{"formula": "α-MoO3", "sg": "Pnma", "xc": "r²SCAN+D3", "remark": "D3 may have made this false", "highest phonon at Γ with LO-TO splitting [cm⁻¹]": 1063}
{"formula": "La3CuGeSe7", "sg": "P6_3", "xc": "SCAN", "calculated least direct gap [eV]": 1.54, "measured": "band gap 2.0 eV (hexagonal, approximate value)"}